First-principles data

reaction 8 AlH3(N(CH3)3)(g) + TaI5(g) → Al3Ta(s) + 5 AlH2I(g) + 8 N(CH3)3(g) + 7 H2(g) by r2SCAN+rVV10//rev-vdW-DF2 (remark: this method missed its lab check, putting depositions too far uphill) → electronic reaction energy 2.41 eV, reaction free energy with each gas at 1 bar (200 °C) -5.34 eV, reaction free energy with each gas at 1 bar (300 °C) -6.80 eV, reaction free energy with each gas at 1 bar (400 °C) -8.27 eV
tetragonal (P42/nmc) ZrO2 doped with 37.5 at.% Sn (cation basis), zero pressure, one Zr20Sn12O64 SQS by HSE06 on r2SCAN+rVV10 geometries (remark: the same calculation in r2SCAN+rVV10 missed its lab check; the monoclinic phase is strongly distorted) → energy relative to the monoclinic phase 67.8 meV per formula unit